DFT results

[r2SCAN] Sc4Pd15Bi in P4/mmm: closest Sc–Pd contact distance = 2.78 Å, nearest-neighbour Pd–Pd distance = 2.79 Å, closest Pd–Bi contact distance = 2.83 Å
[r2SCAN] Cd1 Pd5 in Cmmm: nearest-neighbour Pd–Pd distance = 2.76 Å, closest Pd–Cd contact distance = 2.79 Å
[r2SCAN+rVV10] In4SnS7 in Pc: closest In–S contact distance = 2.40 Å, closest Sn–S contact distance = 2.65 Å
[r2SCAN+rVV10] C12H13N5O2S in P-1: closest H–N contact distance = 1.02 Å, closest C–H contact distance = 1.08 Å, closest C–O contact distance = 1.22 Å, closest C–N contact distance = 1.32 Å, nearest-neighbour C–C distance = 1.39 Å, closest C–S contact distance = 1.67 Å
[r2SCAN] Eu1 K1 S4 Si1 in P21/m: closest Si–S contact distance = 2.10 Å, closest Eu–S contact distance = 2.84 Å, closest K–S contact distance = 3.27 Å
[r2SCAN+U+rVV10] Cl5 Cs1 Fe1 K2 in I4/mcm: closest Fe–Cl contact distance = 2.31 Å, closest K–Cl contact distance = 3.10 Å, closest Cs–Cl contact distance = 3.56 Å
[r2SCAN] Dy1 Ho2 O6 Rb3 in C2/m: closest Ho–O contact distance = 2.30 Å, closest Dy–O contact distance = 2.31 Å, closest Rb–O contact distance = 2.90 Å
[r2SCAN+rVV10] H4 I2 Mg1 S2 in Cmm2: closest H–S contact distance = 1.35 Å, closest Mg–S contact distance = 2.63 Å, closest Mg–I contact distance = 2.88 Å
[r2SCAN] La3Ta2P2N4 in I4/mmm: closest Ta–N contact distance = 2.08 Å, closest Ta–P contact distance = 2.43 Å, closest La–N contact distance = 2.68 Å
[r2SCAN] Bi1 In1 K2 O4 in P2/m: closest In–O contact distance = 2.23 Å, closest Bi–O contact distance = 2.39 Å, closest K–O contact distance = 2.69 Å
[r2SCAN+rVV10] C4H10Sb in P-1: closest C–H contact distance = 1.09 Å, closest C–Sb contact distance = 2.18 Å
[r2SCAN] B6 Ce4 Fe3 in R-3m: nearest-neighbour B–B distance = 1.75 Å, closest Fe–B contact distance = 2.15 Å, nearest-neighbour Fe–Fe distance = 2.50 Å, closest Ce–B contact distance = 2.72 Å
[r2SCAN] Ca4SnS5 in I4/mmm: closest Ca–S contact distance = 2.84 Å, closest Sn–S contact distance = 2.86 Å
[r2SCAN] Sc3Ta2WC6 in C2/m: closest W–C contact distance = 2.19 Å, closest Ta–C contact distance = 2.21 Å, closest Sc–C contact distance = 2.30 Å
[r2SCAN+rVV10] Cu2C4N2H4SI2 in P-1: closest N–H contact distance = 1.02 Å, closest C–H contact distance = 1.08 Å, closest C–N contact distance = 1.34 Å, closest C–S contact distance = 1.70 Å, closest Cu–N contact distance = 2.02 Å, closest Cu–S contact distance = 2.26 Å
[r2SCAN] Ba1 O4 Pa1 Rb1 in I4mm: closest Pa–O contact distance = 2.09 Å, closest Ba–O contact distance = 2.61 Å, closest Rb–O contact distance = 2.71 Å
[r2SCAN+U] Be1 O6 Si2 V1 in C2/c: closest Si–O contact distance = 1.61 Å, closest Be–O contact distance = 1.63 Å, closest V–O contact distance = 2.11 Å
[r2SCAN] Ce1 F8 Sr2 in I-42m: closest Ce–F contact distance = 2.16 Å, closest Sr–F contact distance = 2.35 Å
[r2SCAN] ordered La4Ge2.5Si0.5 in I-4: closest La–Si contact distance = 3.07 Å, closest La–Ge contact distance = 3.08 Å
[r2SCAN+rVV10] TlAgGa2Cl8 in R-3: closest Ga–Cl contact distance = 2.18 Å, closest Ag–Cl contact distance = 2.74 Å, closest Tl–Cl contact distance = 3.49 Å
[r2SCAN] Fe4 Sc3 Si4 in Immm: closest Fe–Si contact distance = 2.39 Å, closest Sc–Si contact distance = 2.75 Å
[r2SCAN] La2Pd4Sn3Si in P-4m2: closest Pd–Si contact distance = 2.58 Å, closest Pd–Sn contact distance = 2.58 Å, closest La–Sn contact distance = 3.42 Å
[r2SCAN+rVV10] As3 Ba2 in P21/c: nearest-neighbour As–As distance = 2.48 Å, closest Ba–As contact distance = 3.23 Å
[r2SCAN] Co1 Pd1 Rh1 in P3m1: closest Co–Rh contact distance = 2.54 Å, closest Co–Pd contact distance = 2.63 Å
[r2SCAN] Be1 In2 S4 in I-42m: closest Be–S contact distance = 2.12 Å, closest In–S contact distance = 2.48 Å
[r2SCAN+rVV10] Al1 Li2 Te4 Tl1 in I-4: closest Al–Te contact distance = 2.62 Å, closest Li–Te contact distance = 2.73 Å, closest Tl–Te contact distance = 2.87 Å
[r2SCAN+U] As1 Li3 Mn1 O6 in C2: closest As–O contact distance = 1.83 Å, closest Mn–O contact distance = 1.89 Å, closest Li–O contact distance = 1.97 Å
[r2SCAN] C1 Fe2 Mn1 Sn1 in C2/m: closest Fe–C contact distance = 1.98 Å, closest Mn–C contact distance = 2.02 Å, closest Fe–Sn contact distance = 2.77 Å
[r2SCAN] La3Ir2Sn7 in Cmmm: closest Ir–Sn contact distance = 2.58 Å, closest La–Sn contact distance = 3.31 Å
[r2SCAN] Ag3 S8 Sc3 Ti1 in R-3m: closest Ti–S contact distance = 2.47 Å, closest Sc–S contact distance = 2.58 Å, closest Ag–S contact distance = 2.77 Å
[r2SCAN+rVV10] Ag1 F10 P1 Xe2 in I4/mcm: closest P–F contact distance = 1.62 Å, closest Xe–F contact distance = 2.04 Å, closest Ag–F contact distance = 2.29 Å
[r2SCAN] Hf4AuC3 in P63/mmc: closest Hf–C contact distance = 2.25 Å, closest Hf–Au contact distance = 2.93 Å